With r2SCAN meta-GGA, we obtain for rhombohedral RhPt4Cu2 (space group R-3m) a calculated band gap of 0.0 eV. With HSEsol, we obtain for tetragonal Ag16Mg7PtSi8Se32 (space group P-42m) a calculated band gap of 1.0 eV. With HSE06 hybrid DFT, we obtain for monoclinic hydrogen silsesquioxane (H2Si2O3) (space group C2) a calculated band gap of 8.2 eV. Calculations on tetragonal CsSc4FeIrTe2 (space group P4/mmm) with r2SCAN meta-GGA yield a calculated band gap of 0.0 eV.